Computed values

- CaYCuSe₃ (Cmcm, #63): optPBE-vdW (remark: doubtful: it includes the strain energy of another functional's geometry) formation energy from the elements -1.57 eV atom⁻¹
- BiSbV2O8 (P2): HSE06 theoretical band gap Eg 3.61 eV
- Ca2MgS3 (P-3m1): M08-HX theoretical band gap Eg 5.69 eV
- Ti2CuGe (P4/mmm), +1% biaxial strain in the (001) plane: PET-OMat-S (machine-learned potential) lowest ω_opt(Γ) (< 0 if imaginary) 114.6 cm-1